| crystal | symmetry | case | functional | result | lab value |
|---|---|---|---|---|---|
| HfReS2Se2 | P-6m2, No. 187 | +2.4% biaxial strain parallel to (0001) | rev-vdW-DF2 | length of lattice vector a 3.525 Å; c lattice constant 12.27 Å; density ρ 7.381 g/cc; average nearest-neighbour interatomic distance 2.563 Å; shortest center-to-vertex distance in the Se coordination polyhedron 2.661 Å; longest center-to-vertex distance in the Se coordination polyhedron 2.661 Å | - |
| Cr3KO9Ta | Pmn21, No. 31 | - | PBE+U | length of lattice vector a 3.913 Å; lattice parameter b 6.229 Å; c lattice constant 14.71 Å | - |
| FeNiB2 | Pmn21 | +2% biaxial strain in the (001) plane | LDA | length of lattice vector a 3.114 Å; lattice parameter b 5.154 Å; c lattice constant 3.842 Å; density ρ 7.334 g/cc; average nearest-neighbour interatomic distance 1.949 Å; shortest center-to-vertex distance in the B coordination polyhedron 1.859 Å | - |
| AlB3N3P | Pmm2, No. 25 | - | PBE+D3(BJ) | length of lattice vector a 2.614 Å; lattice parameter b 6.494 Å; c lattice constant 6.404 Å; density ρ 2.023 g/cc; average nearest-neighbour interatomic distance 1.496 Å | - |
| In5Sb4Bi | R3m | - | PBEsol | length of lattice vector a 4.644 Å; c lattice constant 56.73 Å; density ρ 5.973 g/cc; average nearest-neighbour interatomic distance 2.832 Å; shortest center-to-vertex distance in the Sb coordination polyhedron 2.824 Å; longest center-to-vertex distance in the Sb coordination polyhedron 2.835 Å | - |
| CuAu-ordered GaInSb2 | P-4m2, No. 115 | uniaxially strained by -1% along [110] | PBEsol | length of lattice vector a 4.455 Å; c lattice constant 6.343 Å; density ρ 5.648 g/cc; average nearest-neighbour interatomic distance 2.704 Å; shortest center-to-vertex distance in the Sb coordination polyhedron 2.672 Å; longest center-to-vertex distance in the Sb coordination polyhedron 2.799 Å | - |
| L12 Pt3Sn | - | - | r2SCAN | length of lattice vector a 4.030 Å; density ρ 17.87 g/cc; average nearest-neighbour interatomic distance 2.849 Å | a = 3.99 Å (cP4) |
| O4PtRh | Cmmm, No. 65 | uniaxially strained by +1.5% along [010] | PBEsol | length of lattice vector a 6.338 Å; lattice parameter b 6.472 Å; c lattice constant 3.113 Å; density ρ 9.416 g/cc; average nearest-neighbour interatomic distance 1.969 Å; shortest center-to-vertex distance in the Rh coordination polyhedron 1.970 Å | - |
| HfSeTe | P2/m, No. 10 | uniaxially strained by -1.2% along [100] | PBE+D3(BJ) | length of lattice vector a 6.359 Å; lattice parameter b 3.792 Å; c lattice constant 6.562 Å; density ρ 8.086 g/cc; average nearest-neighbour interatomic distance 2.734 Å; shortest center-to-vertex distance in the Te coordination polyhedron 2.861 Å | - |
| HfZr2TiO8 | P-42m | - | PBEsol | length of lattice vector a 5.046 Å; c lattice constant 5.034 Å; density ρ 6.953 g/cc; average nearest-neighbour interatomic distance 1.989 Å; shortest center-to-vertex distance in the Zr coordination polyhedron 2.097 Å; longest center-to-vertex distance in the Zr coordination polyhedron 2.313 Å | - |
| BAlNSb | Pmm2 | - | PBEsol | length of lattice vector a 2.757 Å; lattice parameter b 3.779 Å; c lattice constant 5.553 Å; density ρ 4.983 g/cc; average nearest-neighbour interatomic distance 1.887 Å; shortest center-to-vertex distance in the N coordination polyhedron 1.562 Å | - |
| Si2Sn | I-4m2, No. 119 | -0.75% biaxial strain parallel to (001) | PBEsol | length of lattice vector a 4.070 Å; c lattice constant 17.55 Å; density ρ 3.997 g/cc; average nearest-neighbour interatomic distance 2.479 Å; shortest center-to-vertex distance in the Sn coordination polyhedron 2.556 Å; longest center-to-vertex distance in the Sn coordination polyhedron 2.566 Å | - |